Calculated properties

TaMoB (Cmcm), (001) surface, 6.3 Å film by PBEsol -> surface energy σ 3.7 J/m2
IrSi3Th(100) surface (No. 107), 8.5 Å film by HSE06 (remark: doubtful: it includes the strain energy of another functional's geometry) -> surface energy σ 1.4 J/m2
CdPb2S3(001) surface (No. 71), 6.1 Å film by SevenNet-l3i5 (machine-learned potential) -> surface energy σ 0.4 J/m2
O3SnTi(010) surface (No. 11), 5.6 Å film by HSE06 -> surface energy σ 0.6 J/m2
Co3Pt4Ni2 (C2/m), (100) surface, 7.8 Å film by EAM (force field) -> surface energy σ 2.6 J/m2
Cu4GaPd7(10-10) surface (No. 164), 7.3 Å film by PET-OMAD-S (machine-learned potential) -> surface energy σ 1.6 J/m2
AlLiSe2(110) surface (No. 122), 8.3 Å film by HSEsol (remark: doubtful: it includes the strain energy of another functional's geometry) -> surface energy σ 0.6 J/m2
Ba3LaS4(010) surface (No. 13), 8.7 Å film by HISS (remark: doubtful: it includes the strain energy of another functional's geometry) -> surface energy σ 0.7 J/m2